| formula | space group | case | method | result |
|---|---|---|---|---|
| ZnGaInO4 | P2/m, No. 10 | substitutional technetium on the gallium site, Ga/Zn order: rows, defect charge: +2, spin S: 1, approx. point group: Cs | DD-PBE0 on HSE06 geometries | summed spin population Σρ(Ga) 0.01 electrons; summed spin population Σρ(In) 0.01 electrons; summed spin population Σρ(O) 0.49 electrons; summed spin population Σρ(Tc) 1.49 electrons; summed spin population Σρ(Zn) 0.01 electrons |
| wurtzite GaN | - | V_Ga defect, charge state -2, total spin 1/2, point group approx. Cs | HSE | summed spin population Σρ(Ga) -0.01 electrons; summed spin population Σρ(N) 1.01 electrons |